First-principles data

amorphous In-Ga-Zn-O (In:Ga:Zn = 3:1:2), O atom (neighbours Zn at 2.06 Å (which has 4 O), In at 2.09 Å (6 O), In at 2.22 Å (5 O), In at 2.29 Å (7 O); 3.32 Å from the defect) at an O vacancy (charge +1; the missing O was bonded to 1 In and 2 Zn; nearest metals In at 2.0 Å, Zn at 2.1 Å, Zn at 2.2 Å, In at 3.3 Å and Ga at 3.5 Å) / LAK on r²SCAN geometries (remark: not checked against measurements; a learned potential made the glass; this form is never the stable one in HSE06) / oxygen-17 isotropic hyperfine coupling (HFC) -29.1 MHz / oxygen-17 principal hyperfine parameter A of smallest magnitude -21.3 MHz / intermediate-magnitude ¹⁷O A-tensor principal component -21.4 MHz / principal ¹⁷O HFCC (largest in magnitude) -44.6 MHz
InGaZnO₄ (space group P2/m, #10), N-N pair (N(O)–N(O)), Ga and Zn ordered in rows, charge +3, spin 1/2, on the O site with 2 Ga and 2 Zn at a mean 1.99 Å and the O site with 1 Ga and 3 In at a mean 2.15 Å, about Cs symmetry, nucleus: Zn with 3 O at 1.92 to 1.94 Å, 3.22 Å from the atom with the most spin, mean of 2 alike / PBEsol on HSE06 geometries / zinc-67 nuclear quadrupole coupling constant (NQCC) 46.6 MHz / net unpaired spin inside the atomic Voronoi polyhedron 0.023 electrons
gas-phase reaction SiCl(CH3)3 + Si(OH)(CH3)(OSiH3)2 → Si(CH3)(OSiH3)2(OSi(CH3)3) + HCl, second reactant: a molecular model of a silanol beside a methyl; surface modeled: a low-k organosilicate / ωB97X-D3(BJ) / entropy change from separated reactants to the transition state on the singlet potential energy surface at 298 K and 1 bar -207.5 J/(mol K) / ΔZPVE from the separated reactants to the singlet TS 6.8 kJ mol⁻¹
CH₃C(CH₂)CH₃ adsorbate on Ru/Si-terminated RuSi(110) in the CsCl structure / rev-vdW-DF2 (remark: this method missed its lab check on binding energies) / harmonic Gibbs free energy of adsorption at 10 Pa and 200 °C 0.47 eV / harmonic Gibbs free energy of adsorption at 10 Pa and 300 °C 0.73 eV / harmonic Gibbs free energy of adsorption at 10 Pa and 400 °C 0.98 eV
wurtzite Al0.67Sc0.33N with Ca on 4.17% of the cation sites and Si on 4.17% of the cation sites, stress-free, one quasi-random Al28Sc16Si2Ca2N48 cell / HSE (remark: this method missed its lab check) / computed band gap (counting any defect levels) 4.19 eV
rearranged fluorinated m-ZrO₂(-111) with surface F, after 4.5 O/nm² are each replaced by 2 F, 1.33 nm² slab cell / HSE06//r²SCAN+rVV10 (remark: a rebuilt layer, which a real surface needn't reach) / change in the vacuum level from the unmodified surface, with potentials aligned deep in the slab -0.66 eV
loss of one H atom from adsorbed NH₃ to the Al/Ni-terminated NiAl(110) surface, leaving NH₂* and H* / rev-vdW-DF2 (remark: this method missed its lab check) / intrinsic activation energy of the surface step, from the adsorbed reactant 1.14 eV / transition-state energy referenced to the vapour-phase reactant 0.26 eV
gas-phase reaction MgCp(NEtMe) → MgCp + NEtMe / PBE0-D3(BJ) (remark: not checked against measurements) / reaction enthalpy for bond cleavage at 298 K 269.4 kJ mol⁻¹ / reaction entropy at a temperature of 298 K and a pressure of 1 bar 159 J/(mol K)
H_i near the a-HfO₂/a-InGaZn₄O₇ interface, site in a-HfO₂ at 4.7 Å from interface no. 1, bound to 1 O in the +1 state and to 3 Hf in the -1 state, Fermi energy at the a-InGaZn₄O₇ valence band edge, vs. H₂ molecules / HSE (remark: one site in one model; not checked against measurements) / E^f (q = +1) -3.89 eV / E^f (q = 0) 2.83 eV / E^f (q = -1) 4.08 eV
freestanding (100)-oriented antipolar Pbca Hf₀.₅Zr₀.₅O₂ thin film with a thickness of 6 cation layers, Miller indices referred to a 10.0 × 5.2 × 5.1 Å cell, alternating Hf and Zr planes, under -3% biaxial strain, clean surfaces / HSE06 on r²SCAN+rVV10 geometries (remark: not checked against measurements; it may have no barrier to the lower form; only metastable; the k-mesh can miss a band edge) / ionisation energy (mean of both faces) 8.38 eV / electron affinity averaged over both surfaces 3.20 eV / computed band gap (counting any surface states) 5.18 eV
Ti(C5Me5)(OMe)3 adsorbed on hydroxylated α-Al2O3(0001), with 15.3 bridging OH per nm², 0.73 intact molecules per nm² / r²SCAN+rVV10 / shortest H-bond distance r(H···O), surface-donated 2.00 angstrom / largest change in titanium-oxygen bond length on adsorption 0.027 angstrom / largest change in titanium-carbon bond length on adsorption -0.020 angstrom / largest change in carbon-oxygen bond length on adsorption 0.016 angstrom
amorphous oxide of In and Zn in the atomic ratio 2:1, In atom (with a share of the trapped electrons; neighbours O at 2.14, 2.23 and 2.45 Å; H at 1.97 Å; nearest metal In at 3.24 Å; 1.52 Å from the defect) at an O vacancy holding one H (charge -1; as H on metal; the missing O was bonded to 3 In; nearest metals In at 1.5 Å, In at 2.1 Å, In at 2.4 Å, Zn at 2.4 Å and In at 3.6 Å) / HSE06 on r²SCAN geometries (remark: such values missed their lab check, which had only other elements; a learned potential made the glass; it may ionize in a larger cell; metals trap two of the electrons, and in HSE06 such forms are almost never as stable as charge +1; includes a lasting rearrangement of the glass) / C_Q(¹¹⁵In) 191 MHz / electric field gradient asymmetry parameter 0.55